MgIn3Te4 (space group Pm-3m) | r2SCAN meta-GGA | compression modulus 48 GPa